DFT results

Within LDA, La3PSe2 [Immm] is found to have a DOS within ~0.2 eV of EF of 0.479 states/eV per atom.

A neutral Pt-on-Ni antisite (site 2 of 3) in PtNi3O6 [R3] (40-atom cell) was studied in HSE06, where its calculated largest energy gap near the Fermi level equals 0.540 eV, its calculated occupied-unoccupied gap equals 0.484 eV, its net spin magnetization integrated over the cell equals 4 Bohr magnetons and its largest on-site spin moment equals 1.729 Bohr magnetons.

Within HSE06, CaRuRhC2 [I-4m2] (remark: doubtful: it includes the strain energy of another functional's geometry) is found to have a formation enthalpy of 0.05 eV atom⁻¹.

A neutral Zn-on-As antisite in Pt5ZnAs [P4/mmm] (28-atom cell, from the pure elements) was studied in r²SCAN+D3(BJ)+SOC (remark: doubtful: it includes the strain energy of another functional's geometry), where its energy of formation equals 0.76 eV.

Within r²SCAN+SOC, Cd substituting for Al (next to 8 Al, 2 Sc and 2 Ti) in ScTiAl6 [P4/mmm] (1 in 24) is found to have a DOS within ~0.4 eV of EF of 0.368 states/eV per atom.

BaIn2Ir [R3m] was studied in PBEsol, where its DOS within ~0.2 eV of EF equals 0.590 states/eV per atom, its average Fermi velocity equals 4.033 10⁵ m/s, its arithmetic mean of the Voigt and Reuss shear moduli equals 22.47 GPa, its E_VRH equals 59.60 GPa, its elastic tensor component C11 equals 112.6 GPa and its elastic tensor component C12 equals 66.41 GPa.

Within WC, an AlCo3(11-20) slab [P-6m2] (film 5.1 angstroms in thickness) (remark: doubtful: it includes the strain energy of another functional's geometry) is found to have a γ_surf of 2.78 J m⁻².

Pd2P [Fm-3m] was studied in optB88-vdW, where its DOS within ~0.4 eV of EF equals 0.696 states/eV per atom.

SbAsSSe2 [Cm] was studied in rMS-RPBEl, where its reciprocal of the direction-averaged inverse hole effective mass equals 0.453 m_e and its median of the optical transition energies equals 2.568 eV.

V substituting for Ti in Ti3FeAl3Si2 [P-62m] (16.7% V) was studied in r²SCAN, where its lattice parameter a equals 6.394 Å, its lattice parameter c equals 3.663 Å, its average nearest-neighbor distance at the 11-coordinate dopant site equals 2.746 Å and its change in cell volume per atom equals -1.828 %.

The As_Se defect (site 1 of 2) in ordered MoS1.5Se0.5 [R3m] (on 1 of 6 sublattice sites) was studied in r²SCAN+D3(BJ) (remark: doubtful), where its net spin magnetization integrated over the cell equals 0.250 Bohr magnetons and its largest on-site spin moment equals 0.047 Bohr magnetons.

a Br6CsMnSc(11-20) slab [P312] (film 6.8 angstroms in thickness) was studied in r²SCAN, where its γ_surf equals 0.13 J m⁻².

Within PBEsol, ordered In0.25Al0.25Ga0.5As0.5Sb0.5 [Cm] is found to have a formation enthalpy of -0.17 eV atom⁻¹.

Within PET-OMAD-S (machine-learned potential), B3Nb2Zr2 [C2/m] is found to have an average volume per atom of 14.6 Å^3/atom.

Within PET-OMat-S (machine-learned potential), Ge6Mo2Ti [C222] is found to have an average volume per atom of 15.6 Å^3/atom.

Pb substituting for Ag in Ag2SiTe3 [Cm] (1 in 12) was studied in HSE06, where its substitution energy E_sub equals 0.95 eV.

The Au_Cu defect in CuSb3Zr5 [P63/mcm] (on 1 of 4 sublattice sites) was studied in BEEF-vdW (remark: doubtful: it includes the strain energy of another functional's geometry), where its substitution energy E_sub equals -0.31 eV.

MoNiSi [Pnma] was studied in r²SCAN+rVV10, where its DOS within ~0.4 eV of EF equals 0.668 states/eV per atom.

an ordered Ag3In0.5Al0.5(11-20) slab [R-3] (film 11.5 angstroms in thickness) was studied in SOGGA, where its DOS within ~0.2 eV of EF equals 0.276 states/eV per atom.

GaIn3N6Sc2 [Pm] was studied in SG4, where its calculated largest energy gap near the Fermi level equals 0.415 eV and its calculated occupied-unoccupied gap equals 0.415 eV.

A neutral P vacancy in NaGeP [R3m] (48-atom cell, from the pure elements) was studied in LDA (remark: doubtful: it includes the strain energy of another functional's geometry), where its energy of formation equals 2.37 eV.

Within PET-MAD-S 1.6+D3(BJ) (machine-learned potential), Al3GaP4S12Se4 [P1] is found to have a polycrystalline transverse sound velocity of 2.493 km s⁻¹ and an elastic-constant Debye temperature TD of 288.8 K.

Within HSE06, the Ca_Hf defect (14-fold site) in AlHf3N [Cmcm] (Ca doping level: 16.7%) is found to have a DOS within ~0.4 eV of EF of 0.392 states/eV per atom.

Within MACE-MPA-0 (machine-learned potential), the neutral Pb_Se defect (site 3 of 4) in MgPb7Se8 [P-1] (32-atom supercell, elemental reference states) is found to have an energy of formation of 2.42 eV.